crystal, space group, theory, remark, heat of formation [eV per atom]
CaCuN, "P6_3/mmc, hexagonal", r2SCAN, -, -0.29
NbCu, "P6_3/mmc, hexagonal", r2SCAN, -, 0.56
Pt2GeSi, P4/mmm, PBE, -, -0.21
TaNb2, "I4/mmm, tetragonal", r2SCAN, -, 0.00
LuNiBC, "P4/nmm, tetragonal", PBEsol, -, -0.60
ScInN2, "P4/mmm, tetragonal", WC, doubtful: it includes the strain energy of another functional's geometry, -0.88
InGaN2, "P3m1, trigonal", PBE, -, -0.12
MgCd3Ag4, "Im-3m, cubic", PBE, -, -0.11